First-principles data

Within PET-MAD-S 1.6 (machine-learned potential), InGaSb$_{2}$ (R$\bar{3}$m) is found to have an elastic stiffness coefficient c$_{44}$ of 40.90 GPa, a polycrystalline Poisson's ratio ν (Hill average) of 0.312, a longitudinal wave speed c$_{L}$ in a polycrystal of 3.489 km s⁻¹, a transverse wave speed c$_{T}$ in a polycrystalline solid of 1.823 km s⁻¹ and a Debye characteristic temperature from elastic data of 205.5 K. BST50 (BaSrTi$_{2}$O$_{6}$) (Fm$\bar{3}$m) (+3% equibiaxial strain in (001)) was studied in WC, where its strain energy E$_{s}$ equals 23.26 meV/atom and its average in-plane stress (σ$_{xx}$ + σ$_{yy}$)/2 (tensile > 0) equals 9.540 GPa. Within DFT (LDA), Pt$_{5}$NiGe$_{2}$Si$_{2}$ (Cm) is found to have a N(E$_{F}$) of 0.385 states/eV per atom. CaMnSSe (Cm) ([100] axis strained uniaxially by -1.6%) was studied in DFT-PBEsol, where its largest Se–ligand distance in the first coordination shell equals 2.891 Å and its mean lateral strain ε$_{lat}$ equals 0.499 %. Ba$_{3}$VMnO$_{8}$ (R3m) (in the unit cell of Sr$_{3}$VMnO$_{8}$) was studied in DFT-PBEsol, where its net spin moment equals 0.15 μ_B/atom. Within DFT-PBE, Sn$_{2}$GeSi$_{5}$ (Cm) is found to have a bulk modulus K of 64 GPa. Within DFT-PBEsol, GaAlN$_{2}$ (P3m1) (P3m1-type order, 17% pairs of dissimilar atoms) is found to have a mean atomic volume of 10.9 A^3/atom. SbB$_{2}$N$_{3}$ (Fmm2) was studied in DFT (LDA) (remark: doubtful: it includes the strain energy of another functional's geometry), where its ΔE$_{f}$ equals -0.35 eV per atom. SnGe (P$\bar{6}$m2) (+3% equibiaxial strain in (11$\bar{2}$0), other strain components zero) was studied in LAK, where its DOS within ~0.2 eV of E$_{F}$ equals 0.014 states/eV per atom. Within DFT-PBEsol, ZrSiC$_{2}$ (P3m1) (+0.8% equibiaxial strain in (0001)) is found to have a hole conductivity effective mass (directional harmonic mean) of 1.067 m_e, a strain energy E$_{s}$ of 1.703 meV/atom and an average in-plane stress (σ$_{xx}$ + σ$_{yy}$)/2 (tensile > 0) of 2.565 GPa. Within DFT-PBE, ScAlN$_{2}$ (P4/mmm) (-2% equibiaxial strain in (110)) is found to have a lattice parameter a of 3.054 Å, a cell length c of 4.265 Å, a ρ of 4.176 g/cc, an average nearest-neighbor distance of 2.122 Å, a min. N–1NN distance of 2.122 Å and a largest N–ligand distance in the first coordination shell of 2.196 Å. Within DFT-r2SCAN, Ge$_{4}$ScBi$_{3}$Te$_{10}$ (Pm) is found to have a lattice parameter a of 9.684 Å, a unit-cell parameter b of 6.027 Å, a cell length c of 10.08 Å, a ρ of 6.322 g/cc, an average nearest-neighbor distance of 2.838 Å and a β (conventional cell) of 92.37 °.